{"compound": "dissociation of adsorbed AlCl₃ into adsorbed AlCl₂ and Cl on the Br-covered, Al-terminated Al₃Ta(110) surface (7.2 Br nm⁻²)", "system": "1.4 nm² cell", "method": "rev-vdW-DF2", "remark": "the layer has a lower arrangement that the search missed; the surface itself rearranges; may include a further rebuilding of the surface", "Al-Cl distance in the transition state (breaking bond) [Å]": 2.48, "magnitude of the transition state's imaginary frequency (rigid slab) [cm-1]": 35, "net Bader charge on the adsorbate in the transition state [e]": -0.08, "zero-point correction to the forward barrier [eV]": -0.01}
{"compound": "amorphous In-Zn oxide (In:Zn = 1:3)", "system": "Zn atom (bonded to 3 O and 1 H; to 4 O without the defect; 1.91 Å from the defect) at an O vacancy holding two H (charge +2; as one H on metal and a hydroxyl; the missing O was bonded to 4 Zn; nearest metals Zn at 1.9 Å, Zn at 1.9 Å, Zn at 2.1 Å, Zn at 3.2 Å and Zn at 3.4 Å)", "method": "LAK on r2SCAN geometries", "remark": "such values missed their lab check; a learned potential made the glass", "quadrupole coupling C_Q of ⁶⁷Zn [MHz]": 26.9}
{"compound": "In-Ga-Zn oxide (amorphous, 2:3:1 metal atomic ratio)", "system": "O atom (bonded to 1 In and 2 Ga; 3.28 Å from the defect) at an O vacancy (charge 0; the missing O was bonded to 1 In and 2 Ga; nearest metals Ga at 1.6 Å, In at 1.7 Å, Ga at 2.8 Å, Ga at 3.2 Å and Ga at 3.6 Å)", "method": "LAK on r2SCAN geometries", "remark": "such values missed their lab check; a learned potential made the glass; includes a lasting rearrangement of the glass", "quadrupole coupling C_Q of ¹⁷O [MHz]": 5.26}
{"compound": "amorphous Ga-Zn-O with Ga:Zn = 2:1", "system": "Ga atom (bonded to 4 O at 1.83 to 1.98 Å), defect-free, quenched sample 7", "method": "LAK on r2SCAN geometries", "remark": "such values missed their lab check; a learned potential made the glass", "quadrupole coupling C_Q of ⁷¹Ga [MHz]": 25.9}
{"compound": "InGaZnO₄ (amorphous, low density, 4.75 g/cm³)", "system": "O atom (bonded to 2 In and 1 Zn; 3.82 Å from the defect) at interstitial H (charge -1; as a hydroxyl; nearest metals In at 2.5 Å, Zn at 2.7 Å, Zn at 2.7 Å, In at 3.6 Å and Ga at 3.6 Å)", "method": "LAK on r2SCAN geometries", "remark": "such values missed their lab check; a learned potential made the glass; metals trap two of the electrons, and in HSE06 such forms are almost never as stable as charge +1", "quadrupole coupling C_Q of ¹⁷O [MHz]": 3.78}
{"compound": "Zr(CH3CH(CH2)CH3)CpCl2 adsorbed on Al-terminated D023-ZrAl3(110)", "method": "RPBE//rev-vdW-DF2", "remark": "the same calculation in rev-vdW-DF2 missed its lab check", "formation energy (against Zr(s), CH4(g), HCl(g) and H2(g)) [eV]": 6.25}
{"compound": "adsorbed CF₂C(O)CC(CF₃)O on the Al/Cu-terminated (001) facet of the η2 phase of CuAl (lattice parameters a > c > b)", "method": "optB88-vdW//rev-vdW-DF2", "remark": "the same calculation in rev-vdW-DF2 missed its lab check", "formation energy (against H2O(g), CH4(g), HF(g) and H2(g)) [eV]": 7.08}
{"compound": "(SH + H)/Ge(100)-(2×1) with one pair on every dimer and all pairs oriented alike along the row", "system": "band of the bend of SH bonded to Ge (3 modes per cell) at the reacting site before the step S-H* + Hf(NMe2)4 → S-Hf(NMe2)3* + HNMe2, 1.3 nm² cell", "method": "rev-vdW-DF2", "remark": "not checked against measurements", "infrared intensity (per cell, field normal to the surface) [km/mol]": 3.4}
{"compound": "In-Ga-Zn oxide (amorphous, 1:1:2 metal atomic ratio)", "system": "Zn atom (bonded to 5 O at 1.97 to 2.45 Å), defect-free, quenched sample 7", "method": "LAK on r2SCAN geometries", "remark": "such values missed their lab check; a learned potential made the glass", "quadrupole coupling C_Q of ⁶⁷Zn [MHz]": 17.3}
{"compound": "Si diffusion along the Σ19 (116)[1-10] symmetric tilt grain boundary in bcc W", "method": "DFT (r2SCAN)", "remark": "this method missed its lab check", "segregation energy from its most stable site in bulk W (negative if bound) [eV]": -2.26}
{"compound": "clean Pt(111) single-crystal surface", "system": "ordered monolayer of the alkyne C6H10 (R-C≡CH → RCC* + ½ H2, R = butyl), 5 molecules per nm², 1 per cell", "method": "r2SCAN+rVV10 on rev-vdW-DF2 geometries", "remark": "this kind of calculation missed its lab check; such changes were mostly too negative", "change in work function on coating [eV]": -2.31}
{"compound": "gaseous InMe(OH2)", "system": "name: aqua(methyl)indium", "method": "G0W0@ωB97X-D3(BJ)//ωB97X-D3(BJ)", "remark": "not checked against measurements", "binding energy of occupied level 2 (counted from the highest, with levels of like energy grouped) [eV]": 11.1, "binding energy of occupied level 3 (counted from the highest, with levels of like energy grouped) [eV]": 13.0, "binding energy of occupied level 4 (counted from the highest, with levels of like energy grouped) [eV]": 13.1, "binding energy of occupied level 5 (counted from the highest, with levels of like energy grouped) [eV]": 13.5, "binding energy of occupied level 6 (counted from the highest, with levels of like energy grouped) [eV]": 15.6, "binding energy of occupied level 7 (counted from the highest, with levels of like energy grouped) [eV]": 19.6}